DFT results

Within DFT-LDA, Al14 Ga1 Mg1 [R-3m] is found to have a density of 2.991 g/cm³, a mean distance to the nearest neighbour of 2.762 Å, a lattice constant a of 2.762 Å, a lattice constant c of 118.9 Å, a mean distance from Mg to its 12 nearest neighbours of 2.869 Å and a mean distance from Ga to its 12 nearest neighbours of 2.876 Å.

Br2 Cu1 H4 O4 Pb2 [P4mm] was studied in GGA-PBEsol, where its density equals 5.877 g/cm³, its mean distance to the nearest neighbour equals 1.529 Å, its lattice constant a equals 5.891 Å, its lattice constant c equals 5.746 Å and its mean distance from Br to its nearest neighbour equals 2.542 Å.

Ca1 Mg2 O6 W1 [P2_1/c] was studied in r²SCAN, where its density equals 5.305 g/cm³, its mean distance to the nearest neighbour equals 1.971 Å, its lattice constant a equals 5.344 Å, its lattice constant b equals 5.486 Å, its lattice constant c equals 9.501 Å and its β of the conventional cell equals 124.1 °.

Al1 In2 N5 Y2 [Imm2] was studied in GGA-PBE, where its density equals 6.469 g/cm³, its mean distance to the nearest neighbour equals 2.271 Å, its lattice constant a equals 3.303 Å, its lattice constant b equals 4.794 Å, its lattice constant c equals 16.35 Å and its mean distance from Y to its 6 nearest neighbours equals 2.382 Å.

Within GGA-PBE, Br4 Cs1 K1 Pd1 [Pmmm] is found to have a density of 3.509 g/cm³, a mean distance to the nearest neighbour of 2.802 Å, a lattice constant a of 4.663 Å, a lattice constant b of 7.509 Å, a lattice constant c of 8.082 Å and a mean distance from K to its 8 nearest neighbours of 3.519 Å.

Pb2 S1 Te1 [P4/mmm] was studied in r²SCAN, where its density equals 7.658 g/cm³, its mean distance to the nearest neighbour equals 3.144 Å, its mean distance from Te to its 6 nearest neighbours equals 3.145 Å and its mean distance from S to its 6 nearest neighbours equals 3.145 Å.

Ag2 Cr3 S5 Se1 Te1 [P3] was studied in GGA-PBEsol, where its density equals 6.016 g/cm³, its mean distance to the nearest neighbour equals 2.349 Å, its lattice constant a equals 5.431 Å, its lattice constant c equals 7.981 Å, its mean distance from S to its 3 nearest neighbours equals 2.275 Å and its mean distance from Se to its 3 nearest neighbours equals 2.418 Å.

InGaAl2O6 [Cm] was studied in GGA-PBE, where its density equals 4.973 g/cm³, its mean distance to the nearest neighbour equals 1.867 Å, its lattice constant a equals 12.51 Å, its lattice constant b equals 3.102 Å, its lattice constant c equals 5.901 Å and its β of the conventional cell equals 102.8 °.